Simulation summary

r2SCAN gives an O atom (bonded to 2 In and 2 Zn; 3.21 Å from the defect) at interstitial H (charge +1; as a hydroxyl; nearest metals Ga at 2.4 Å, In at 2.5 Å, Zn at 2.6 Å, In at 2.6 Å and Zn at 3.0 Å) in amorphous InGaZnO_x (In/Ga/Zn molar ratio 2/1/1) (remark: not checked against measurements; a learned potential made the glass; without the cell's charged background, about 0.2 eV higher per unit of positive charge; with the core hole its sign may differ) an initial-state O 1s binding-energy shift (relative to its element's mean in the defect-free film) of 0.48 eV and an initial-state O 1s binding-energy shift (relative to the same atom without the defect) of -0.07 eV.

PBEsol ΔSCF on r²SCAN+rVV10 geometries predicts that a surface Al atom (bonded to 6 Ru and 2 Al, and to O of the adsorbate; 0.1 Å above the adsorbate-free surface's top heavy atom) beside intact adsorbed HCOOH on bare (110) face of RuAl (coverage 1.00 per nm²) (remark: its lab check passed, but had no case like this; at best metastable, as a reacted form is lower) has a core-level Al 2p3/2 binding-energy shift (relative to the substrate's own line) of 0.65 eV.

HSE06 on r²SCAN geometries predicts that an O atom (bonded to 1 In and 2 Ga at 1.79 to 2.08 Å) in low-density amorphous InGaZnO4 (4.75 g/cm³) (defect-free, quenched sample 7) (remark: such values missed their lab check; a learned potential made the glass) has a quadrupole coupling C_Q of ¹⁷O of 4.76 MHz.

r²SCAN+rVV10 gives a N3≡Si• dangling bond near the Si3N4/Al0.25Ga0.75N polar-face interfaces (5.1 Å into the amorphous Si3N4 from interface 2, the N face, (000-1), of Al0.25Ga0.75N against Si3N4, total charge 0, reaction: Si• + HF → Si-F + H) (remark: one path at one site in one model; a higher saddle may be missing; more than one step, with one saddle converged; not checked against measurements) a reverse barrier of 0.55 eV.

r²SCAN+rVV10 gives monoclinic (P21/c) Hf0.5Zr0.5O2 where Al and Ge occupy 6.25% and 3.12% of the cation sites and compensating vacancies occupy 1.56% of the O sites (stress-free, one quasi-random Zr15Hf14Al2GeO63 cell) an effective coordination number of Al of 5.1, a mean bond length of Al of 1.911 Å, an effective coordination number of Hf of 6.6, a mean bond length of Hf of 2.120 Å, an effective coordination number of Zr of 6.4 and a mean bond length of Zr of 2.124 Å.

LAK + defect scattering theory gives O substituting for Re in an off-center position in AlRe2 in I4/mmm (remark: not checked against measurements) a residual resistivity in the dilute limit (averaged over directions) of 34.9 μΩ cm per at.%.

RPA+rSE@PBEsol//r²SCAN+rVV10 predicts that SiMe3(OMe) adsorbed on amorphous SiO2 with 4.1 Si-CH3 per nm² (coverage 0.69 per nm², intact) (remark: not checked against measurements; one small patch, and a learned potential made the glass) has an adsorption energy (negative if bound) of -0.56 eV.

HSE06-D3(BJ)//r²SCAN+rVV10 gives the reaction Al* + 3 F* + 3 HNMe2(g) → Al vacancy + Al(NMe2)3(g) + 3 HF(g) at a top Al atom (originally bonded to 5 F) on amorphous AlF3 (1.39 nm² cell) (remark: r2SCAN+rVV10 missed its lab check on which materials etch; one site of one small amorphous model) an overall reaction energy per atom removed of 6.91 eV.

r²SCAN+rVV10 predicts that Nd-doped tetragonal (P42/nmc) ZrO2 with Nd on 6.25% of cation sites and compensating vacancies on 1.56% of O sites (clamped to the polar phase's (111) plane at 0% biaxial strain, in its own lowest orientation, one quasi-random Zr30Nd2O63 cell) (remark: not checked against measurements; the tetragonal cell is distorted, and is tetragonal only on average; 4f levels left out) has a calculated band gap (counting any defect levels) of 4.40 eV.

r²SCAN + transition-state theory gives an O vacancy in amorphous Ga-Zn oxide (Ga:Zn = 1:5) (150-atom sample no. 1) (remark: a learned potential made the glass; not checked against measurements) an activation energy of the defect's diffusivity (charge +2, 100 to 400 °C) of 1.45 eV and a log10 of the diffusivity's Arrhenius prefactor in cm²/s (charge +2, 100 to 400 °C) of -1.6.

r²SCAN+rVV10 gives germanium-doped tetragonal-phase Hf0.5Zr0.5O2 (P42/nmc), doping level 6.25% of cation sites (clamped to the polar phase's (001) plane at 0% biaxial strain, in its own lowest orientation, one quasi-random Hf15Zr15Ge2O64 cell) (remark: the tetragonal cell is distorted, and is tetragonal only on average) a mean Born effective charge of Ge of 3.96 e, a mean Born effective charge of Hf of 5.24 e, a mean Born effective charge of Zr of 5.33 e and a mean Born effective charge of O of -2.60 e.

ωB97X-D3(BJ) predicts that gaseous GeHI3⁻ (doublet, anion of: triiodogermane) has a Hirshfeld charge on the Ge atom of 0.07 e, a Hirshfeld charge on the H atom of -0.09 e, a Hirshfeld charge on each I atom of -0.33 e, a Hirshfeld spin population on the Ge atom of 0.30, a Hirshfeld spin population on the H atom of 0.03 and a Hirshfeld spin population on each I atom of 0.22.

PBE0-D3(BJ) on r²SCAN+rVV10 geometries predicts that the reaction P-O + HF → P-F + H-O of one molecule with one P-O bond in borophosphosilicate glass with three B and two P to 14 Si (modelled as Si28B6P4O75) (at one 1.57 Å bond picked as typical, with the attacked P bonded to 4 O, and the leaving O to 1 P and 1 Si at an angle of 134° to the bond) (remark: barely checked against measurements; the glass is a bond-switching model; other bonds change too; probably about 0.2 eV too low, to judge by coupled cluster on molecules; the highest of 2 saddles; the H passes by way of another atom; a higher saddle may lie on the way) has a transition-state energy (relative to the free gas and the empty glass) of 1.02 eV and an activation barrier (from the molecule's lowest state beside the bond) of 1.54 eV.

r²SCAN+rVV10 gives NH adsorbed on the clean W(110) surface (coverage 0.88 per nm², intact) a shortest bond from adsorbate N to surface W of 2.09 Å and a largest change in N-H bond length on adsorption of -0.023 Å.

rev-vdW-DF2 gives Cr on W's site beside O on Se's site in free-standing monolayer 2H-WSe2 (remark: its spin or shape changed in this method; not checked against measurements) a formation energy when neutral (from bcc Cr, O2 gas, bcc W and solid Se) of -1.37 eV.

r²SCAN-D4/SMD//B3LYP-D4 gives the conversion of H2O and SiH2(OH)(AsH2) to SiH2(OH)2 and AsH3 in an aqueous medium (undissociated molecules at 1 mol/L in pure water, no explicit solvent) (remark: checked against only a few measurements) a Gibbs energy of reaction at 25 °C of -78.7 kJ/mol.